Computed values

* TlIr(PO$_{4}$)$_{2}$ [C2/m]: r2SCAN conduction-band effective mass along a 2.0 m0, electron effective mass m$_{e}$* along the b direction 4.5 m0, m$_{e}$* (⊥ ab) 30 m0
* weberite-type Na$_{2}$MgFeF$_{7}$: r2SCAN+U m$_{e}$* (DOS) 38 m0, effective DOS N$_{c}$ (T = 300 K) 5.9e+21 cm^-3, gap to the next-higher conduction band in the same spin channel 0.08 eV, m$_{dh}$* 37 m0, N$_{V}$ (300 K) 5.6e+21 cm^-3, energy separation to the next valence band of the same spin 0.00 eV
* Mg$_{14}$ZnIn [P4/mmm]: r2SCAN CIELAB lightness L* 96, colour parameter a* 0.00, CIELAB b* (+ yellow, − blue) 0.00, CIE 1976 a,b chroma 0.00
* Eu(SH)I [P6$_{3}$mc]: r2SCAN+rVV10 effective mass of holes in the a–b plane 33 m0, c-axis hole effective mass 49 m0
* HgMnPoO$_{6}$ [P312]: r2SCAN m$_{e}$* 0.35 m0
* YAgAu$_{2}$Ga$_{2}$ [P$\bar{3}$m1]: r2SCAN R(450 nm) 46 %, R(550 nm) 54 %, R(633 nm) 66 %, R(650 nm) 66 %
* NbVMn [Imma]: r2SCAN occupation n_4d per Nb atom 4.3, normalized first moment of the occupied Nb 4d projected density of states about E$_{F}$ -2.02 eV, occupation n_3d per V atom 4.0, normalized first moment of the occupied V 3d projected density of states about E$_{F}$ -1.82 eV, occupation n_3d per Mn atom 5.8, normalized first moment of the occupied Mn 3d projected density of states about E$_{F}$ -2.20 eV
* C$_{5}$H$_{18}$CeClO$_{10}$ [P$\bar{1}$]: r2SCAN+rVV10 m$_{e}$* (DOS) 26 m0, effective DOS N$_{c}$ (T = 300 K) 3.4e+21 cm^-3, gap to the next-higher conduction band in the same spin channel 0.01 eV, exchange splitting between the conduction band minima of the two spin channels 0.78 eV, m$_{dh}$* 22 m0, N$_{V}$ (300 K) 2.6e+21 cm^-3
* Ca$_{2}$Mn$_{2}$Si$_{2}$C [I4/mmm]: r2SCAN+rVV10 V$_{zz}$ at the Ca nucleus -1.41 ×10²¹ V/m², Ca-site field-gradient asymmetry parameter 0.00, Ca quadrupolar coupling magnitude 1.39 MHz, maximum calcium nuclear quadrupole resonance (NQR) frequency 0.297 MHz, V$_{zz}$ at the Mn nucleus -6.51 ×10²¹ V/m², Mn-site field-gradient asymmetry parameter 0.29
* PtAlSi [F$\bar{4}$3m]: r2SCAN atomic volume 16 Å³ per atom
* CaCdSi2O6 [P-1]: r2SCAN E(VB) − E(VB−1) 0.00 eV
* CaMn$_{6}$AlGe$_{5}$ [Cm]: r2SCAN shortest Al–Ge bond length 2.48 Å, shortest Mn–Ge bond length 2.53 Å, shortest Ca–Ge bond length 2.82 Å
* Sr$_{2}$Eu$_{2}$SbAsO [I4mm]: r2SCAN+rVV10 DOS at E$_{F}$ 0.075 per eV per atom
* Sc3HgO [Pm-3m]: r2SCAN shortest Sc–O bond length 2.20 Å, shortest Sc–Hg bond length 3.11 Å
* ZrTi$_{2}$Pd$_{4}$Sb$_{4}$ [I$\bar{4}$2m]: r2SCAN V$_{zz}$ at the Zr nucleus -2.05 ×10²¹ V/m², Zr-site field-gradient asymmetry parameter 0.00, Zr quadrupolar coupling magnitude 8.73 MHz, maximum zirconium nuclear quadrupole resonance (NQR) frequency 2.62 MHz, V$_{zz}$ at the Ti nucleus 0.32 ×10²¹ V/m², Ti-site field-gradient asymmetry parameter 0.00
* LaNiZn [Pnma]: r2SCAN interband part of Im ε(ω) at a photon energy of 3 eV 14, interband part of Im ε(ω) at a photon energy of 5 eV 6.0
* CaInSn2 [P4/mmm]: r2SCAN optical absorption per unit volume of a small spherical particle in water between 400 and 700 nm 11 μm²/μm³, optical absorption per unit volume of a small spherical particle in water between 700 and 1350 nm 2.3 μm²/μm³
* TaFeRu$_{2}$ [P4/mmm]: r2SCAN shortest Fe–Ru bond length 2.64 Å, shortest Ta–Ru bond length 2.69 Å
* TiV$_{2}$PdN [P4/mmm]: r2SCAN occupation n_3d per Ti atom 2.7, normalized first moment of the occupied Ti 3d projected density of states about E$_{F}$ -2.15 eV, occupation n_3d per V atom 3.7, normalized first moment of the occupied V 3d projected density of states about E$_{F}$ -1.77 eV, occupation n_4d per Pd atom 9.2, normalized first moment of the occupied Pd 4d projected density of states about E$_{F}$ -3.48 eV
* Cr$_{2}$TiTe$_{4}$ [Cm]: r2SCAN Bader volume averaged over Cr sites 13.0 Å³, Bader volume averaged over Ti sites 11.7 Å³, Bader volume averaged over Te sites 34.9 Å³
* HfMn [Fd-3m]: r2SCAN compression modulus 99 GPa
* Cs2AgMoCl6 [R-3m]: r2SCAN+U+rVV10 maximum spin moment within an atomic sphere 2.17 Bohr magnetons
* PbBi$_{2}$Te$_{2}$S$_{2}$ [R$\bar{3}$m]: r2SCAN+rVV10 m$_{e}$* (DOS) 0.14 m0, effective DOS N$_{c}$ (T = 300 K) 1.4e+18 cm^-3, splitting between the lowest and second-lowest conduction bands 0.86 eV, effective mass of a hole (m*$_{h}$) 0.25 m0, m$_{dh}$* 0.23 m0, N$_{V}$ (300 K) 2.7e+18 cm^-3
* MnPa$_{6}$Cl$_{15}$ [Fmm2]: r2SCAN+U+rVV10 occupation n_3d per Mn atom 5.7, manganese 3d band centre (filled states only, valence band top at zero) -2.18 eV, occupation n_6d per Pa atom 2.2, protactinium 6d band centre (filled states only, valence band top at zero) -4.03 eV, occupation n_5f per Pa atom 1.8, protactinium 5f band centre (filled states only, valence band top at zero) -1.35 eV
* CsSbCl$_{6}$ [C2/c]: r2SCAN+rVV10 electron mass in a direction 4° away from the perpendicular to the b–c plane 1.5 m0, electron effective mass m$_{e}$* along the b direction 3.4 m0, electron effective mass along a direction 4° from [001] 4.2 m0
* PbYbF$_{5}$ [C2/c]: r2SCAN average Bader charge of Pb 1.65 e, average Bader charge of Yb 2.35 e, average Bader charge of F -0.80 e
* Ag$_{2}$Sn$_{3}$Se$_{8}$ [C2/m]: r2SCAN+rVV10 single-crystal elastic constant C46 3.5 GPa
* CuNi3Se8 [C2/m]: r2SCAN interband part of Im ε(ω) at a photon energy of 0.5 eV 62, interband part of Im ε(ω) at a photon energy of 0.75 eV 42, interband part of Im ε(ω) at a photon energy of 1 eV 40, interband part of Im ε(ω) at a photon energy of 1.25 eV 34, interband part of Im ε(ω) at a photon energy of 1.5 eV 32, interband part of Im ε(ω) at a photon energy of 2 eV 21
* ordered Ba$_{0.75}$Ca$_{0.25}$B$_{6}$ [P4/mmm]: r2SCAN Ba 5d projected DOS at the Fermi level (states/eV per Ba atom) 0.021, Ca 3d projected DOS at the Fermi level (states/eV per Ca atom) 0.014, B 2p projected DOS at the Fermi level (states/eV per B atom) 0.010
* Y$_{2}$IrB$_{6}$ [Pbam]: r2SCAN theoretical fundamental gap including spin–orbit effects 0.00 eV
* Sr$_{2}$Pd$_{4}$PtSn$_{3}$ [P$\bar{4}$m2]: r2SCAN occupation n_5p per Sn atom 2.9, normalized first moment of the occupied Sn 5p projected density of states about E$_{F}$ -2.87 eV
* La3EuO4Cl4 [Pmm2]: r2SCAN convex hull distance ΔE$_{hull}$ 7 meV atom⁻¹, atomisation energy per atom 5.89 eV atom⁻¹, density 5.58 g/cm^3